{"formula": "Cd3BeTe3Se", "sg": "R3m, #160", "xc": "MACE-MPA-0+D3(BJ) (machine-learned potential)", "shear modulus (Hill average) [GPa]": 14.24, "Young's modulus (Hill average) [GPa]": 38.84, "highest zone-centre vibration of the computed cell [cm⁻¹]": 428.1, "energy of mixing from BeCd3Se4 and BeCd3Te4 in the P-43m structure [meV/atom]": 11.82, "Poisson's ratio (Hill average)": 0.364, "longitudinal speed of sound in a polycrystal [km/s]": 3.428}
{"formula": "ScIrCu6", "sg": "Fm-3m", "xc": "r2SCAN+SOC", "density of states within about 0.2 eV of the Fermi level [states/eV per atom]": 0.433}
{"formula": "GaAgPt2", "sg": "P4/mmm, #123", "xc": "TM", "volume [Å³/atom]": 15}
{"formula": "GaSb2O4Br", "sg": "P4/mmm, #123", "case": "lattice fixed to that of InSb2O4Br", "xc": "r2SCAN+D4", "median energy of the optical transitions [eV]": 5.890}